First-principles data

AlCl3 adsorbed on the Rh (100) facet
functional: detailed balance with unit sticking on rev-vdW-DF2
remark: this method missed its lab check on binding energies
log10 of the desorption rate constant in s⁻¹ (200 °C): -8.6
log10 of the desorption rate constant in s⁻¹ (300 °C): -4.3
log10 of the desorption rate constant in s⁻¹ (400 °C): -1.3